Computed values

Calculations on the reaction O-[C10H23Si]* + HfCl4 → O-HfCl3* + [C10H23Si]Cl at a full inhibitor layer of (dimethylamino)dimethyl(octyl)silane (bound by SiMe2(nOct)(NMe2) + H* → SiC10H23* + C2H7N; 2.8 per nm²) on amorphous SiO₂ with 4.1×10¹⁴ OH/cm² (1.45 nm² supercell, gas pressure 10 Pa) with transition-state theory on HSE06-D3(BJ)//r²SCAN+rVV10 (remark: not checked against measurements; an unconfirmed saddle; one patch of a glass that a learned potential made; the slab has a lower form; with estimated vibrations) yield a log10 of the rate constant of the reaction from the adsorbed state in s⁻¹ (250 °C) of -10.9.
Calculations on MoCl5 adsorbed on a full inhibitor layer of trimethoxy(phenyl)silane (bound by SiPh(OMe)3 + H* → SiC8H11O2* + CH4O; 1.8 per nm²) on amorphous Al₂O₃ with 7.2×10¹⁴ OH/cm² (slab cell with a surface area of 1.11 nm²) with transition-state theory on rev-vdW-DF2//r²SCAN+rVV10 (remark: not checked against measurements; one patch of a glass that a learned potential made; the slab has a lower form; with estimated vibrations) yield a Arrhenius activation energy of molecular desorption (400 °C) of 0.78 eV, a log10 of the rate constant of molecular desorption in s⁻¹ (250 °C) of 10.7 and a log10 of the rate constant of molecular desorption in s⁻¹ (400 °C) of 12.4.
With transition-state theory on r²SCAN+rVV10, we obtain for the reaction [C4H9S]* + Ru(acac)2(CO)2 → acac* + [C4H9S]Ru(acac)(CO)2 (Ru(acac)2(CO)2 = bis(acetylacetonato)dicarbonylruthenium) at a full inhibitor layer of butanethiol (bound by BuSH → C4H9S* + ½ H2; 6.1 per nm²) on clean Cu(111) (1.48 nm² supercell, gas pressure 10 Pa) (remark: not checked against measurements; a structure isn't fully relaxed; a surface atom is drawn up, over an unknown barrier; an inhibitor lifts off the surface, over an unknown barrier; from a constrained structure, not a true saddle; the final products' energy is unknown; with estimated vibrations) a log10 of the net rate per site in s⁻¹, ignoring competing reactions (150 °C) of -51.6, a log10 of the net rate per site in s⁻¹, ignoring competing reactions (250 °C) of -42.2 and a log10 of the net rate per site in s⁻¹, ignoring competing reactions (350 °C) of -35.7.
With transition-state theory on rev-vdW-DF2//r²SCAN+rVV10, we obtain for (1,3-cyclohexadiene)(p-cymene)ruthenium adsorbed on bare Co(0001) (1.47 nm² cell) (remark: this method missed its lab check on desorption; a lower, reacted state exists) a Arrhenius activation energy of molecular desorption (250 °C) of 1.17 eV, a log10 of the rate constant of molecular desorption in s⁻¹ (150 °C) of 4.9, a log10 of the rate constant of molecular desorption in s⁻¹ (250 °C) of 7.6, a log10 of the rate constant of molecular desorption in s⁻¹ (350 °C) of 9.3 and a log10 of the rate constant of molecular desorption in s⁻¹ (450 °C) of 10.6.
With transition-state theory on r²SCAN+rVV10, we obtain for the reaction Hf(NEtMe)4 → C12H31HfN4* + H* (by C-H scission; Hf(NEtMe)4 = tetrakis(ethylmethylamido)hafnium) at a full inhibitor layer of aniline (bound by aniline → C6H6N* + ½ H2; 2.7 per nm²) on clean W(110) (1.48 nm² supercell, gas pressure 10 Pa) (remark: not checked against measurements; a product has no bond to the surface, and might desorb; assumes that the H is carried off; with estimated vibrations) a log10 of the net rate per site in s⁻¹, ignoring competing reactions (150 °C) of -4.5, a log10 of the net rate per site in s⁻¹, ignoring competing reactions (250 °C) of -5.1 and a log10 of the net rate per site in s⁻¹, ignoring competing reactions (350 °C) of -5.4.
With r²SCAN+rVV10, we obtain for an inhibitor layer of (dimethylamino)dimethyl(3,3,3-trifluoropropyl)silane (bound by SiMe2(C2H4CF3)(NMe2) + H* → SiC5H10F3* + C2H7N) on amorphous HfO₂ with 6.7×10¹⁴ OH/cm² (slab cell with a surface area of 1.19 nm²) (remark: this method missed its lab check on layers' densities and losses; one patch of a glass that a learned potential made) a saturation coverage (until sites run out or further molecules gain over 0.5 eV less than the first) of 1.7 molecules per nm².
With transition-state theory on rev-vdW-DF2//r²SCAN+rVV10, we obtain for the reaction Mo(cht)(CO)3 → Mo(cht)(CO)2* + CO* (Mo(cht)(CO)3 = tricarbonyl(cycloheptatriene)molybdenum) at a full inhibitor layer of trimethoxy(propyl)silane (bound by Si(nPr)(OMe)3 → SiC5H13O2* + CH3O*; 1.7 per nm²) on bare TiN(100) (1.78 nm² cell, gas at 10 Pa) (remark: not checked against measurements; the product can fall back, so it assumes a further step that takes 1 s; the top may be a constrained point on the way into the layer; with estimated vibrations) a log10 of the net rate per site in s⁻¹, ignoring competing reactions (150 °C) of -18.6, a log10 of the net rate per site in s⁻¹, ignoring competing reactions (250 °C) of -18.0 and a log10 of the net rate per site in s⁻¹, ignoring competing reactions (350 °C) of -17.5.
With HSE06-D3(BJ)//r²SCAN+rVV10, we obtain for bis(ethylcyclopentadienyl)ruthenium adsorbed on a full inhibitor layer of butanethiol (bound by BuSH + OH* → C4H9S* + H2O; 5.8 per nm²), less one molecule per cell, on hexagonal La₂O₃(0001) surface with a hydroxyl density of 10.0 OH/nm² (slab cell with a surface area of 1.20 nm²) (remark: not checked against measurements; the slab has a lower form; the surface has many forms, and lower ones may exist) a molecular adsorption energy (negative if bound) of -0.80 eV.
With transition-state theory on r²SCAN+rVV10, we obtain for the reaction Ru(tmm)(CO)3 → Ru(tmm)(CO)2* + CO (Ru(tmm)(CO)3 = tricarbonyl(trimethylenemethane)ruthenium) on 2×1 reconstruction of Si(100) with one NH₂ and one H coadsorbed on each dimer and NH₂ at the same end of every dimer in a row (1.18 nm² supercell, gas pressure 10 Pa) (remark: this method missed its lab check on sticking probabilities) a Arrhenius activation energy of the reaction from the adsorbed state (250 °C) of 1.69 eV, a log10 of the prefactor of the reaction from the adsorbed state in s⁻¹ (250 °C) of 13.1, a log10 of the rate constant of the reaction from the adsorbed state in s⁻¹ (250 °C) of -3.1, a log10 of the reverse rate constant in s⁻¹ (250 °C) of 4.6 and a log10 of the reaction probability per collision (250 °C) of -16.4.
Calculations on H2 adsorbed on a-TiO₂ (4.1 OH nm⁻²) bearing O-Ru(cymene)(chd·H)* from O-H* + Ru(cymene)(chd) → O-Ru(cymene)(chd·H)* (1.46 nm² supercell, gas pressure 10 Pa) with transition-state theory on rev-vdW-DF2//r²SCAN+rVV10 (remark: not checked against measurements; one patch of a glass that a learned potential made) yield a log10 of the equilibrium fractional coverage by the intact molecule, ignoring reactions (250 °C) of -7.9.
Calculations on the reaction MoOF3* + H2 → MoHOF2* + HF on wurtzite CoO(0001) with 5.7 bridging OH per nm² (a model of cobalt's native oxide), carrying the product of MoOF4 → MoOF3* + F* (1.40 nm² supercell, gas pressure 10 Pa) with transition-state theory on rev-vdW-DF2//r²SCAN+rVV10 (remark: not checked against measurements; its electronic state is in doubt; the precursor's own reaction is doubtful; this method nearly closes the oxide's gap) yield a Arrhenius activation energy of desorption of the gaseous product (250 °C) of 0.37 eV and a log10 of the rate constant of desorption of the gaseous product in s⁻¹ (250 °C) of 12.5.
With rev-vdW-DF2//r²SCAN+rVV10, we obtain for tris(acetylacetonato)rhodium adsorbed on a full inhibitor layer of (dimethylamino)trimethylsilane (bound by SiMe3(NMe2) → SiC5H14N* + ½ H2; 1.9 per nm²), less one molecule per cell, on clean Ru(0001) (slab cell with a surface area of 1.57 nm²) (remark: not checked against measurements) a molecular adsorption energy (negative if bound) of -1.41 eV.
With transition-state theory on rev-vdW-DF2//r²SCAN+rVV10, we obtain for the reaction Hf(NEtMe)4 → C12H31HfN4* + H* (by C-H scission; Hf(NEtMe)4 = tetrakis(ethylmethylamido)hafnium) on amorphous RuO₂ film on Ru(0001) bearing 3.8 OH/nm² (model of the native oxide on Ru) (1.57 nm² supercell, gas pressure 10 Pa) (remark: this method missed its lab check on sticking probabilities; a lower, reacted state exists; a structure isn't fully relaxed; includes a change of the surface's moments; includes a rearrangement of the surface; its electronic state is in doubt; one patch of a glass that a learned potential made) a log10 of the rate constant of the reaction from the adsorbed state in s⁻¹ (250 °C) of 12.4.
With r²SCAN+rVV10, we obtain for the reaction InCp → C5H4In* + H* (by C-H scission; InCp = (cyclopentadienyl)indium) at a full inhibitor layer of (dimethylamino)trimethylsilane (bound by SiMe3(NMe2) → SiC5H14N* + ½ H2; 2.0 per nm²) on clean Mo(110) (slab cell with a surface area of 1.54 nm²) (remark: the inhibitors move aside, over an unknown barrier) a Bader charge of the reacting Mo atom at the transition state of 0.27 e, a Bader charge of the reacting C atom at the transition state of -0.39 e and a Bader charge of the reacting H atom at the transition state of -0.14 e.
Calculations on the reaction MoOCl3* + H2 → MoHOCl2* + HCl on hydroxylated monoclinic ZrO₂(1̄11), with 4.5 bridging OH per nm², carrying the product of O-H* + MoOCl₄ → O-MoOCl₃* + HCl (slab cell with a surface area of 1.33 nm²) with HSE06-D3(BJ)//r²SCAN+rVV10 (remark: not checked against measurements) yield an activation barrier (from the adsorbed state) of 1.27 eV, a transition-state energy (relative to the separated reactants) of 1.06 eV, a reaction energy (from the separated reactants to the adsorbed products) of 0.89 eV, a reaction energy (from the separated reactants to the separated products) of 1.03 eV and a desorption energy of the gaseous product of 0.15 eV.
With optB88-vdW//r²SCAN+rVV10, we obtain for the reaction [C6H6N]* + Ru(EtCp)2 → EtCp* + [C6H6N]Ru(EtCp) (Ru(EtCp)2 = bis(ethylcyclopentadienyl)ruthenium) at a full inhibitor layer of aniline (bound by aniline → C6H6N* + ½ H2; 4.3 per nm²), less one molecule per cell, on clean NiAl(110) surface (slab cell with a surface area of 0.92 nm²) (remark: not checked against measurements; a higher saddle may lie on the way; a lower path may exist; crowded by its periodic images; from a constrained structure, not a true saddle) an activation barrier (from the adsorbed state) of 4.16 eV.
With rev-vdW-DF2//r²SCAN+rVV10, we obtain for the reaction Ru(tmm)(CO)3 → Ru(tmm)(CO)2* + CO (Ru(tmm)(CO)3 = tricarbonyl(trimethylenemethane)ruthenium) at a full inhibitor layer of (dimethylamino)trimethylsilane (bound by SiMe3(NMe2) + H* → SiC3H9* + C2H7N; 3.3 per nm²), less one molecule per cell, on Si₀.₅Ge₀.₅(100) terminated with OH on the Si atom and H on the Ge atom of every dimer, on alternate sides of the row (slab cell with a surface area of 1.22 nm²) (remark: not checked against measurements; one random arrangement of the alloy) a reaction energy (from the separated reactants to the separated products) of 1.10 eV.
With transition-state theory on HSE06-D3(BJ)//r²SCAN+rVV10, we obtain for the reaction O-H* + Ru(EtCp)2 → O-Ru(EtCp)* + EtCpH (Ru(EtCp)2 = bis(ethylcyclopentadienyl)ruthenium) at a full inhibitor layer of 3-hexyne (bound by hexyne + H* → C6H11*; 2.7 per nm²), less one molecule per cell, on model native oxide of Mo: a-MoO₃, 4.1 OH nm⁻² (1.46 nm² supercell, gas pressure 10 Pa) (remark: not checked against measurements; an unconfirmed saddle; one patch of a glass that a learned potential made; with estimated vibrations) a log10 of the rate constant of the reaction from the adsorbed state in s⁻¹ (250 °C) of -12.9.
Calculations on the reaction butanal → C4H7O* + H* (by C-H scission, with the H going to the surface's N) on distorted cubic TaN(100), bare (slab cell with a surface area of 1.54 nm²) with rev-vdW-DF2//r²SCAN+rVV10 (remark: r2SCAN+rVV10 missed its lab check on barriers; a bond of the adsorbed molecule is much longer than in the gas; its electronic state is in doubt; the ideal slab's distortion is peculiar to this cell) yield an activation barrier (from the adsorbed state) of 1.17 eV.
With transition-state theory on r²SCAN+rVV10 (no better than guessing on published processes), we obtain for the initial uptake of tricarbonyl(trimethylenemethane)ruthenium with no inhibitor on Si₀.₅Ge₀.₅(100)-(2×1) with one H on each dimer atom versus amorphous SiO₂ with 4.1 OH per nm² (precursor partial pressure 10 Pa) (remark: this method missed its lab check on sticking probabilities; first steps on ideal surfaces, not a film's selectivity; one patch of a glass that a learned potential made; the limits are for a further step that takes 1 s or no time; the reference surface relaxed to a lower form; the slab has a lower form; this approach missed its lab check on selectivity; uptake on H-terminated SiGe is rough) a lower limit of log10 of the uptake rate on H-terminated SiGe over that on SiO2 (250 °C) of -7.7, a lower limit of log10 of the uptake rate on H-terminated SiGe over that on SiO2 (350 °C) of -6.1, a upper limit of log10 of the uptake rate on H-terminated SiGe over that on SiO2 (250 °C) of -6.2 and a upper limit of log10 of the uptake rate on H-terminated SiGe over that on SiO2 (350 °C) of -2.8.
With transition-state theory on optB88-vdW//r²SCAN+rVV10, we obtain for the reaction Hf(NMe2)4 → C8H23HfN4* + H* (by C-H scission; Hf(NMe2)4 = tetrakis(dimethylamido)hafnium) at a full inhibitor layer of acetic acid (bound by AcOH → C2H3O2* + ½ H2; 7.2 per nm²) on clean Pt(111) (1.67 nm² supercell, gas pressure 10 Pa) (remark: not checked against measurements; a product has no bond to the surface, and might desorb; an inhibitor lifts off the surface, over an unknown barrier; an unconfirmed saddle; includes a rearrangement of the surface; the inhibitors move aside, over an unknown barrier; with estimated vibrations) a log10 of the reverse rate constant in s⁻¹ (250 °C) of -0.9.